First-principles data

crystal & symmetry & system & theory & remark & total oxygen spin population [electrons] & total titanium spin population [electrons] & total yttrium spin population [electrons] & total zirconium spin population [electrons] \\
\hline
monoclinic zirconia & P21/c & Ti-Y pair (TiZr–YZr), q = 0, S = 1/2, approximately C1 symmetry & PBEsol on HSE06 geometries & a lower, rearranged state exists & 1.03 & -0.01 & 0.01 & -0.02 \\